Formula; Symmetry; Case; Theory; Remark; Result
MgLa3Al2; P-3m1; -; LDA; -; near-Fermi-level density of states (DOS, window half-width ≈ 0.4 eV) 0.765 states/eV per atom
TaWS2Se2; R3m; chlorine incorporated on the selenium sublattice (next to 3 W), 1/8 substitution; r2SCAN; doubtful: the average over energy may be far from the value at the Fermi level itself, and can even change the other way; near-Fermi-level density of states (DOS, window half-width ≈ 0.4 eV) 0.380 states/eV per atom
SnGe11; Pmm2; neutral interstitial lithium, periodic cell with 24 atoms; PBEsol; -; near-Fermi-level density of states (DOS, window half-width ≈ 0.4 eV) 0.207 states/eV per atom
TaW2Mo2; R-3m; hafnium incorporated on the tungsten sublattice, 1/14 substitution; PBEsol; doubtful; substitutional energy 0.11 eV